First-principles data

compound & theory & remark & result \\
\hline
isolated Mn adatom on Cu(110) under 3% biaxial tensile strain & transition-state theory on r2SCAN+rVV10 & not checked against measurements; the adatom is metastable, as it's lower once it enters or rearranges the surface; only a scale, as the barrier is under 3 kT & surface-diffusion hop rate per path, lowest-barrier direction, 250 °C 1.4e+11 s⁻¹; surface-diffusion hop rate per path, lowest-barrier direction, 400 °C 2.5e+11 s⁻¹ \\
lone Cr ad-atom directly on TaC(100), with no layer in between & transition-state theory on rev-vdW-DF2 with r2SCAN+rVV10's prefactor & the same calculation in r2SCAN+rVV10 missed its lab check on barriers & surface-diffusion hop rate per path, lowest-barrier direction, 25 °C 4.9e+06 s⁻¹; surface-diffusion hop rate per path, lowest-barrier direction, 100 °C 6e+07 s⁻¹; surface-diffusion hop rate per path, lowest-barrier direction, 250 °C 1e+09 s⁻¹; surface-diffusion hop rate per path, lowest-barrier direction, 400 °C 5.1e+09 s⁻¹ \\
lone Sb ad-atom directly on ZrN(100), with no layer in between & transition-state theory on r2SCAN+rVV10 & this method missed its lab check on barriers; the program warned about an electronic state & surface-diffusion hop rate per path, lowest-barrier direction, 25 °C 0.017 s⁻¹; surface-diffusion hop rate per path, lowest-barrier direction, 100 °C 13 s⁻¹; surface-diffusion hop rate per path, lowest-barrier direction, 250 °C 24000 s⁻¹; surface-diffusion hop rate per path, lowest-barrier direction, 400 °C 1.6e+06 s⁻¹ \\
single silicon atom on the (111) face of rhodium & transition-state theory on RPBE with PBEsol's prefactor & the same calculation in r2SCAN+rVV10 missed its lab check on barriers & surface-diffusion hop rate per path, lowest-barrier direction, 25 °C 3.9e+07 s⁻¹; surface-diffusion hop rate per path, lowest-barrier direction, 100 °C 4.2e+08 s⁻¹; surface-diffusion hop rate per path, lowest-barrier direction, 250 °C 6.2e+09 s⁻¹; surface-diffusion hop rate per path, lowest-barrier direction, 400 °C 2.8e+10 s⁻¹ \\
single Cl adatom on a bare wurtzite ZnO (10$\bar{1}$0) slab & transition-state theory on r2SCAN+rVV10 & this method missed its lab check on barriers; may depend on the cell and k-mesh & surface-diffusion hop rate per path, lowest-barrier direction, 25 °C 2.6e+07 s⁻¹; surface-diffusion hop rate per path, lowest-barrier direction, 100 °C 3e+08 s⁻¹; surface-diffusion hop rate per path, lowest-barrier direction, 250 °C 4.9e+09 s⁻¹; surface-diffusion hop rate per path, lowest-barrier direction, 400 °C 2.3e+10 s⁻¹ \\
Mo/Ag(2 ML)/Pt(111) (single adatom, pseudomorphic film) & transition-state theory on RPBE with PBEsol's prefactor & not checked against measurements; the added element's arrangement is assumed; only a scale, as the barrier is under 3 kT & surface-diffusion hop rate per path, lowest-barrier direction, 25 °C 1e+12 s⁻¹; surface-diffusion hop rate per path, lowest-barrier direction, 100 °C 1.1e+12 s⁻¹; surface-diffusion hop rate per path, lowest-barrier direction, 250 °C 1.2e+12 s⁻¹; surface-diffusion hop rate per path, lowest-barrier direction, 400 °C 1.2e+12 s⁻¹ \\
single tantalum atom on the (100) face of niobium & transition-state theory on r2SCAN+rVV10 & this method missed its lab check on barriers & surface-diffusion hop rate per path, lowest-barrier direction, 25 °C 0.083 s⁻¹; surface-diffusion hop rate per path, lowest-barrier direction, 100 °C 44 s⁻¹; surface-diffusion hop rate per path, lowest-barrier direction, 250 °C 57000 s⁻¹; surface-diffusion hop rate per path, lowest-barrier direction, 400 °C 3e+06 s⁻¹ \\
single Fe adatom on 4H-SiC(0001) with one H bonded to each top Si atom & transition-state theory on r2SCAN+rVV10 & this method missed its lab check on barriers; the search for paths was incomplete; a saddle lies slightly off the traced path & surface-diffusion hop rate per path, lowest-barrier direction, 25 °C 1.3 s⁻¹; surface-diffusion hop rate per path, lowest-barrier direction, 100 °C 490 s⁻¹; surface-diffusion hop rate per path, lowest-barrier direction, 250 °C 410000 s⁻¹; surface-diffusion hop rate per path, lowest-barrier direction, 400 °C 1.7e+07 s⁻¹ \\
a single Ta adatom on Au(111) & transition-state theory on PBEsol & the same calculation in r2SCAN+rVV10 missed its lab check on barriers; the adatom is metastable, as it's lower once it enters or rearranges the surface; the prefactor is assumed, and may be tenfold off & surface-diffusion hop rate per path, lowest-barrier direction, 25 °C 1.4e+11 s⁻¹; surface-diffusion hop rate per path, lowest-barrier direction, 100 °C 3.8e+11 s⁻¹ \\
single germanium atom on the (110) face of aluminum & transition-state theory on r2SCAN+rVV10 & this method missed its lab check on barriers; the search for paths was incomplete; a saddle lies slightly off the traced path & surface-diffusion hop rate per path, lowest-barrier direction, 25 °C 0.59 s⁻¹; surface-diffusion hop rate per path, lowest-barrier direction, 100 °C 200 s⁻¹; surface-diffusion hop rate per path, lowest-barrier direction, 250 °C 150000 s⁻¹; surface-diffusion hop rate per path, lowest-barrier direction, 400 °C 6.2e+06 s⁻¹ \\
isolated Au adatom on hydroxylated α-Al$_2$O$_3$(0001) with 15.3 bridging OH per nm² & transition-state theory on PBEsol with r2SCAN+rVV10's prefactor & the same calculation in r2SCAN+rVV10 missed its lab check on barriers & surface-diffusion hop rate per path, lowest-barrier direction, 25 °C 160000 s⁻¹; surface-diffusion hop rate per path, lowest-barrier direction, 100 °C 4.2e+06 s⁻¹; surface-diffusion hop rate per path, lowest-barrier direction, 250 °C 1.8e+08 s⁻¹; surface-diffusion hop rate per path, lowest-barrier direction, 400 °C 1.4e+09 s⁻¹ \\
single O adatom on monolayer MoTe$_2$ & transition-state theory on PBEsol with r2SCAN+rVV10's prefactor & the same calculation in r2SCAN+rVV10 missed its lab check on barriers & surface-diffusion hop rate per path, lowest-barrier direction, 25 °C 0.16 s⁻¹; surface-diffusion hop rate per path, lowest-barrier direction, 100 °C 75 s⁻¹; surface-diffusion hop rate per path, lowest-barrier direction, 250 °C 86000 s⁻¹; surface-diffusion hop rate per path, lowest-barrier direction, 400 °C 4.3e+06 s⁻¹ \\